Crystal  Case  Method  Remark  ¹⁷O quadrupolar coupling constant C_Q [MHz]
amorphous phase of In-Ga-Zn-O with 2:2:1 cation stoichiometry  O atom (bonded to 2 In, 1 Ga and 1 Zn at 1.86 to 2.32 Å), undefected host, quenched structure no. 3  HSE06 on r2SCAN geometries  such values missed their lab check; a learned potential made the glass  -1.70